Simulation summary

| formula | symmetry | method | minimum platinum–antimony bond distance d<sub>min</sub> [Å] | minimum platinum–indium bond distance d<sub>min</sub> [Å] |
|---|---|---|---|---|
| platinum indium antimonide (Pt<sub>7</sub>InSb<sub>2</sub>) | I4/mmm | r2SCAN | 2.68 | 2.82 |